Within ωB97X-D3(BJ), gaseous SiMe3(NEt2) (name: (diethylamino)trimethylsilane) is found to have a largest ∠C–Si–N of 112 deg.
gaseous SiMe3(NHMe)⁺ (doublet, cation of: trimethyl(methylamino)silane) was studied in ωB97X-D3(BJ), where its largest ∠C–Si–N equals 104 deg.